{"formula": "hydroxylated α-cristobalite SiO2(101) (single silanols, 4.9 OH/nm²)", "case": "band of the O-H stretch of OH bonded to Si (2 modes per cell) at the reacting site before the step O-H* + InMe3 → O-InMe2* + CH4, computational cell 1.6 nm² in area", "xc": "DFT (PBEsol)", "mean bond length ⟨r⟩ of the stretching bonds [Å]": 0.979}